When Sr2Mg3Zn (R-3m) is calculated with r²SCAN, the average Sr Bader charge is 1.18 e, the average Mg Bader charge is -0.17 e and the average Zn Bader charge is -1.83 e.
We ran r²SCAN on ZnRhCoHf (F4̄3m, #216) (remark: metallic, and in good metals electrons carry most of the heat) and found that its bulk-to-shear modulus ratio is 2.52, its speed of sound (longitudinal) is 4.66 km/s, its S-wave velocity V_S is 2.38 km/s, its mean sound velocity v_m is 2.66 km/s, its Debye temperature is 326 K and its minimum lattice thermal conductivity is 0.88 W/mK.
We ran r²SCAN+rVV10 on CuSr₂ (Pnma, #62) and found that its average volume of strontium atoms by Bader partitioning is 37.5 Å^3 and its average volume of copper atoms by Bader partitioning is 38.5 Å^3.
When Ag3MnS4 (I-42m) is calculated with r²SCAN, the enthalpy of formation is -0.26 eV/atom.